Calculated properties

DFT (r2SCAN) gives an O atom (bonded to 3 In; 3.79 Å from the defect) at an O vacancy holding one H (charge +1; as H on metal; the missing O was bonded to 2 In and 1 Ga; nearest metals Ga at 1.9 Å, In at 2.3 Å, In at 2.6 Å, Zn at 2.8 Å and In at 3.1 Å) in amorphous InGaZnO4 cooled from the melt at 270 K/ps (remark: such values missed their lab check; a learned potential made the glass) a ¹⁷O quadrupole coupling constant (C_Q) of 4.61 MHz and an electric field gradient asymmetry parameter of 0.35.